Crystal & Symmetry & System & Theory & Remark & ⁷⁵As nuclear quadrupole coupling constant [MHz] & Voronoi atomic spin population ρ [electrons] \\
\hline
zinc blende GaAs & F$\bar{4}$3m, No. 216 & $\mathrm{C_{As}}$-$\mathrm{V_{As}}$, charge -1, spin 1/2, about C1 symmetry, nucleus: As with 4 Ga at 2.44 to 2.51 Å, 2.48 Å from the atom with the most spin & PBEsol on HSE06 geometries & this charge is never the stable one & 38.9 & 0.057 \\